Calculated properties

Within Boltzmann equation in r2SCAN, SrAl4O7 (C2/c) is found to have a share of the lattice thermal conductivity that is tunnelling between modes at 300 K by the Boltzmann equation in r2SCAN of 6.61 %, a ratio of the best direction's lattice thermal conductivity to the worst's at 300 K by the Boltzmann equation in r2SCAN of 1.57, a lattice thermal conductivity in r2SCAN at 300 K in the worst direction of 7.04 W/(m K), a mean width of the phonons, as a share of their frequency, at 300 K by the Boltzmann equation in r2SCAN of 1.14 % and a mean lattice thermal conductivity at 300 K by the Boltzmann equation in r2SCAN of 8.42 W/(m K). stannite CuZn2GaSe4 was studied in HSE06, where its highest vibration at Γ, without the longitudinal shift, in HSE06 equals 245 cm⁻¹, its strength of the strongest infrared line in HSE06 equals 448 km/mol per formula unit, its strength per volume of all the infrared lines in HSE06 equals 7.28 km/mol per Å³, its share of the strongest infrared line in the strength of all, in HSE06 equals 34 % and its frequency of the strongest infrared line in HSE06 equals 208 cm⁻¹. Within r2SCANh, Ca2DyTaO6 (P2_1/c) is found to have a density of 6.63 g/cm³ and an energy above competing phases of 3 meV/atom. Within perturbation theory (r2SCAN), PbBi2S4 (Pnma) is found to have an electronic permittivity, as AMSET was given it of 13.2.